Computed values

With HSE06 on r²SCAN geometries, we obtain for an O atom (bonded to 3 In at 2.07 to 2.18 Å) in amorphous form of InGaZnO4 (defect-free, quenched sample 2) (remark: such values missed their lab check; a learned potential made the glass) a ¹⁷O C_Q of 6.52 MHz.
Calculations on an O atom (bonded to 2 In and 1 Ga; 3.37 Å from the defect) at an O vacancy (charge +2; the missing O was bonded to 4 In; nearest metals In at 2.4 Å, Ga at 2.4 Å, In at 2.6 Å, In at 2.7 Å and In at 2.7 Å) in amorphous In-Ga-Zn oxide (In:Ga:Zn = 3:1:1) with HSE06 on r²SCAN geometries (remark: such values missed their lab check; a learned potential made the glass; the structure isn't a minimum in HSE06) yield a ¹⁷O C_Q of 3.42 MHz.
With LAK on r²SCAN geometries, we obtain for an O atom (bonded to 1 In and 2 Ga; 2.59 Å from the defect) at interstitial H (charge -1; as H on metal; nearest metals Ga at 1.6 Å, In at 2.1 Å, Ga at 2.9 Å, Ga at 3.3 Å and Ga at 3.7 Å) in amorphous In-Ga-Zn oxide (In:Ga:Zn = 2:1:1) (remark: such values missed their lab check; a learned potential made the glass; usually not the lowest form at this charge; includes a lasting rearrangement of the glass) a ¹⁷O C_Q of 4.31 MHz.
With HSE06 on r²SCAN geometries, we obtain for an O atom (bonded to 2 Ga and 2 Zn; 2.79 Å from the defect) at an O vacancy holding one H (charge -1; as H on metal; the missing O was bonded to 3 Ga; nearest metals Ga at 1.8 Å, Ga at 1.9 Å, Ga at 2.3 Å, Zn at 3.1 Å and Zn at 3.2 Å) in a-GaZnO (Ga:Zn = 1:1) (remark: such values missed their lab check; a learned potential made the glass; metals trap two of the electrons, and in HSE06 such forms are almost never as stable as charge +1) a ¹⁷O C_Q of -2.53 MHz.
Calculations on an O atom (of a hydroxyl; neighbours Zn at 1.89 Å (which has 4 O), Zn at 2.04 Å (5 O), In at 2.30 Å (6 O); H at 0.970 Å; 0.97 Å from the defect) at interstitial H (charge +1; as a hydroxyl; nearest metals Zn at 2.3 Å, Zn at 2.4 Å, Ga at 2.5 Å, In at 2.9 Å and In at 2.9 Å) in a-InGaZnO (In:Ga:Zn = 2:1:3) with LAK on r²SCAN geometries (remark: such values missed their lab check; a learned potential made the glass) yield a ¹⁷O C_Q of -6.53 MHz and an asymmetry parameter η of the electric field gradient tensor of 0.36.
Calculations on an O atom (bonded to 2 In and 2 Zn; 3.36 Å from the defect) at an O vacancy (charge 0; the missing O was bonded to 4 Zn; nearest metals Zn at 1.5 Å, Zn at 1.9 Å, Zn at 2.2 Å, Zn at 2.3 Å and Zn at 3.3 Å) in a-InZnO (In:Zn = 1:3) with LAK on r²SCAN geometries (remark: such values missed their lab check; a learned potential made the glass; includes a lasting rearrangement of the glass) yield a ¹⁷O C_Q of 2.29 MHz.
With LAK on r²SCAN geometries, we obtain for an O atom (bonded to 2 In and 1 Ga at 1.83 to 2.09 Å) in a-InGaO (In:Ga = 1:1) (defect-free, quenched sample 1) (remark: such values missed their lab check; a learned potential made the glass) a ¹⁷O C_Q of 4.42 MHz.
Calculations on an O atom (bonded to 3 Zn; 1.78 Å from the defect) at interstitial H (charge -1; as a hydroxyl; nearest metals Zn at 2.4 Å, Zn at 2.4 Å, Zn at 2.6 Å, Zn at 2.6 Å and Zn at 2.7 Å) in a-GaZnO (Ga:Zn = 1:5) with HSE06 on r²SCAN geometries (remark: such values missed their lab check; a learned potential made the glass; metals trap two of the electrons, and in HSE06 such forms are almost never as stable as charge +1; includes a lasting rearrangement of the glass) yield a ¹⁷O C_Q of 4.49 MHz.
With r²SCAN, we obtain for an O atom (bonded to 2 In and 1 Ga; 2.89 Å from the defect) at an O vacancy holding one H (charge -1; as H on metal; the missing O was bonded to 1 Ga and 2 Zn; nearest metals In at 1.6 Å, In at 1.8 Å, Zn at 1.9 Å, Zn at 3.5 Å and In at 3.6 Å) in a-InGaZnO (In:Ga:Zn = 5:1:3) (remark: such values missed their lab check; a learned potential made the glass; it may ionize in a larger cell; metals trap two of the electrons, and in HSE06 such forms are almost never as stable as charge +1) a ¹⁷O C_Q of -3.37 MHz and an asymmetry parameter η of the electric field gradient tensor of 0.86.
With LAK on r²SCAN geometries, we obtain for an O atom (bonded to 2 In and 2 Zn; 2.98 Å from the defect) at interstitial H (charge -1; as H on metal; nearest metals In at 1.8 Å, In at 2.0 Å, In at 2.8 Å, In at 3.0 Å and In at 3.4 Å) in a-InGaZnO (In:Ga:Zn = 3:1:2) (remark: such values missed their lab check; a learned potential made the glass; usually not the lowest form at this charge; includes a lasting rearrangement of the glass) a ¹⁷O C_Q of -2.41 MHz.
Calculations on an O atom (bonded to 2 In and 1 Zn at 2.06 to 2.13 Å) in amorphous In-Ga-Zn oxide (In:Ga:Zn = 2:2:1) (defect-free, quenched sample 3) with LAK on r²SCAN geometries (remark: such values missed their lab check; a learned potential made the glass) yield a ¹⁷O C_Q of 5.68 MHz.
Calculations on an O atom (bonded to 4 Zn at 1.93 to 1.99 Å) in a-InZnO (In:Zn = 1:5) (defect-free, quenched sample 2) with HSE06 on r²SCAN geometries (remark: such values missed their lab check; a learned potential made the glass) yield a ¹⁷O C_Q of 1.62 MHz.
With r²SCAN, we obtain for an O atom (bonded to 2 In and 1 Ga; 3.49 Å from the defect) at an O vacancy holding one H (charge -1; as H on metal; the missing O was bonded to 2 In and 1 Ga; nearest metals In at 1.4 Å, In at 1.9 Å, Ga at 2.2 Å, In at 3.4 Å and In at 3.4 Å) in a-InGaO (In:Ga = 2:1) (remark: such values missed their lab check; a learned potential made the glass; metals trap two of the electrons, and in HSE06 such forms are almost never as stable as charge +1) a ¹⁷O C_Q of 5.87 MHz and an asymmetry parameter η of the electric field gradient tensor of 0.31.
Calculations on an O atom (bonded to 1 In and 2 Zn; 3.60 Å from the defect) at interstitial H (charge -1; as H on metal; nearest metals In at 1.9 Å, In at 2.0 Å, In at 2.2 Å, Zn at 2.9 Å and In at 3.5 Å) in a-InGaZnO (In:Ga:Zn = 5:1:6) with r²SCAN (remark: such values missed their lab check; a learned potential made the glass; usually not the lowest form at this charge; includes a lasting rearrangement of the glass; the sign means little, as η is near 1) yield a ¹⁷O C_Q of -3.05 MHz and an asymmetry parameter η of the electric field gradient tensor of 0.91.
Calculations on an O atom (bonded to 2 In and 1 Zn; 3.38 Å from the defect) at an O vacancy holding one H (charge -1; as H on metal; the missing O was bonded to 3 In; nearest metals In at 1.4 Å, In at 2.1 Å, In at 2.3 Å, Zn at 2.9 Å and Zn at 3.3 Å) in a-InGaZnO (In:Ga:Zn = 4:2:3) with r²SCAN (remark: such values missed their lab check; a learned potential made the glass; it may ionize in a larger cell; metals trap two of the electrons, and in HSE06 such forms are almost never as stable as charge +1) yield a ¹⁷O C_Q of 4.83 MHz and an asymmetry parameter η of the electric field gradient tensor of 0.61.
Calculations on an O atom (bonded to 1 In and 3 Ga; 3.07 Å from the defect) at interstitial H (charge +1; as a hydroxyl; nearest metals Ga at 2.4 Å, Ga at 2.4 Å, Ga at 2.7 Å, Ga at 2.8 Å and Ga at 3.0 Å) in amorphous In-Ga oxide (In:Ga = 1:2) with r²SCAN (remark: such values missed their lab check; a learned potential made the glass; includes a lasting rearrangement of the glass) yield a ¹⁷O C_Q of 3.79 MHz and an asymmetry parameter η of the electric field gradient tensor of 0.79.
Calculations on an O atom (bonded to 3 In and 1 Zn; 3.47 Å from the defect) at interstitial H (charge -1; as H on metal; nearest metals Zn at 1.8 Å, In at 1.8 Å, In at 2.8 Å, Ga at 2.9 Å and In at 3.0 Å) in a-InGaZnO (In:Ga:Zn = 4:1:1) with LAK on r²SCAN geometries (remark: such values missed their lab check; a learned potential made the glass; usually not the lowest form at this charge) yield a ¹⁷O C_Q of 2.08 MHz.
Calculations on an O atom (bonded to 2 Ga and 1 Zn; 3.67 Å from the defect) at an O vacancy holding one H (charge -1; as H on metal; the missing O was bonded to 1 In, 2 Ga and 1 Zn; nearest metals Ga at 1.8 Å, In at 2.0 Å, In at 2.2 Å, Zn at 2.5 Å and In at 3.2 Å) in a-InGaZnO (In:Ga:Zn = 1:2:1) with HSE06 on r²SCAN geometries (remark: such values missed their lab check; a learned potential made the glass; the structure isn't a minimum in HSE06; metals trap two of the electrons, and in HSE06 such forms are almost never as stable as charge +1) yield a ¹⁷O C_Q of 4.76 MHz.
With r²SCAN with semicore states, we obtain for an O atom (bonded to 1 In and 3 Ga at 1.93 to 2.11 Å) in a-InGaO (In:Ga = 1:5) (defect-free, quenched sample 2) (remark: such values missed their lab check; a learned potential made the glass) a ¹⁷O C_Q of 1.59 MHz.
Calculations on an O atom (bonded to 2 In and 2 Ga at 1.91 to 2.37 Å) in a-InGaO (In:Ga = 3:1) (defect-free, quenched sample 3) with r²SCAN (remark: such values missed their lab check; a learned potential made the glass) yield a ¹⁷O C_Q of 3.28 MHz and an asymmetry parameter η of the electric field gradient tensor of 0.36.
With r²SCAN, we obtain for an O atom (bonded to 2 Ga and 1 Zn at 1.85 to 1.94 Å) (the lower in coupling of 2 such) in a-InGaZnO (In:Ga:Zn = 1:3:2) (defect-free, quenched sample 1) (remark: such values missed their lab check; a learned potential made the glass) a ¹⁷O C_Q of 5.51 MHz and an asymmetry parameter η of the electric field gradient tensor of 0.64.